| Formula | Case | Method | Remark | Shortest Ru-Mo bond length between adsorbate and surface [Å] |
|---|---|---|---|---|
| (benzene)(1,3-cyclohexadiene)ruthenium adsorbed on bare Mo(110) | coverage 0.89 per nm², intact | vdW-DF2 | partly dissociated, with a bond stretched by over 18% | 2.40 |